Simulation summary

SnGe$_5$ (tin germanide) (P2$_1$/m), +0.5% isotropic strain within the (001) plane by GFN1-xTB (tight binding) -> E$_{strain}$ 0.465 meV/atom, avg. in-plane stress (+ = tension) 0.556 GPa
Ge3Se4 (C2/m), +0.8% biaxial strain in the (010) plane by MACE-MPA-0 (machine-learned potential) -> E$_{strain}$ 0.648 meV/atom, avg. in-plane stress (+ = tension) 0.538 GPa
Rb-Al-Pb-Sn compound Rb$_2$Al$_2$PbSn (P4mm), strained +4.5% in shear between [110] and [001] by MACE-MPA-0 (machine-learned potential) -> E$_{strain}$ 1.993 meV/atom, tangential stress 0.422 GPa
Fr-Rb-Cu compound Fr$_3$RbCu$_4$ (Pmmm), +0.5% isotropic strain within the (001) plane by r²SCAN+rVV10+SOC -> E$_{strain}$ 0.132 meV/atom, avg. in-plane stress (+ = tension) 0.117 GPa
ordered Sn$_{0.5}$Ge$_{0.5}$S$_{0.5}$Se$_{0.5}$ (Pm), strained +2.25% in shear between [100] and [001] by LDA -> E$_{strain}$ 0.959 meV/atom, tangential stress 0.603 GPa
rock-salt potassium bromide, +3% strain along [111], no Poisson relaxation by PET-MAD-S 1.6+D3(BJ) (machine-learned potential) -> E$_{strain}$ 2.324 meV/atom, axial stress under uniaxial loading (tensile positive) 0.693 GPa
α-strontium metasilicate, [010] axis strained uniaxially by +1.2% by PBEsol -> E$_{strain}$ 0.437 meV/atom, axial stress under uniaxial loading (tensile positive) 0.959 GPa
SmAuGe (samarium gold germanide) (Cmc2$_1$), -3% isotropic strain within the (0001) plane by SevenNet-0 (machine-learned potential) -> E$_{strain}$ 11.23 meV/atom, avg. in-plane stress (+ = tension) -2.649 GPa
Zn4S2SeTe (P3m1), -2% uniaxial strain along [0001] by SevenNet-0+D3(BJ) (machine-learned potential) -> E$_{strain}$ 2.223 meV/atom, axial stress under uniaxial loading (tensile positive) -1.571 GPa
Hf-Ta-W compound HfTa$_4$W$_5$ (P4/mmm), strained +3.6% in shear between [100] and [001] by PET-OMAD-S (machine-learned potential) -> E$_{strain}$ 3.757 meV/atom, tangential stress 2.022 GPa
Pd-Co-Pt-Ni compound PdCo$_2$Pt$_5$Ni$_2$ (P2/m), [100] axis strained uniaxially by -1% by EAM (force field) -> E$_{strain}$ 0.721 meV/atom, axial stress under uniaxial loading (tensile positive) -1.740 GPa
Na$_2$SiSe$_3$ (Cmc2$_1$), +1% isotropic strain within the (001) plane by PET-OMat-S+D3(BJ) (machine-learned potential) -> E$_{strain}$ 1.048 meV/atom, avg. in-plane stress (+ = tension) 0.608 GPa
W$_2$MoSiC$_4$ (P3m1), -3% biaxial strain in (0001), no Poisson relaxation by PET-OMat-S (machine-learned potential) -> E$_{strain}$ 32.38 meV/atom, avg. in-plane stress (+ = tension) -15.14 GPa
ordered GaTe$_{0.5}$S$_{0.5}$ (P$\bar{3}$m1), [1$\bar{1}$00] axis strained uniaxially by -1.6% by r²SCAN+D3(BJ) -> E$_{strain}$ 1.891 meV/atom, axial stress under uniaxial loading (tensile positive) -1.481 GPa
Si4CSn3 (Pmm2), +1% biaxial strain in the (001) plane by PET-MAD-S 1.6 (machine-learned potential) -> E$_{strain}$ 1.573 meV/atom, avg. in-plane stress (+ = tension) 1.138 GPa
Ti$_2$V$_2$C$_3$ (titanium vanadium carbide) (R3m), -2% isotropic strain within the (0001) plane by GFN1-xTB (tight binding) -> E$_{strain}$ 6.849 meV/atom, avg. in-plane stress (+ = tension) -6.838 GPa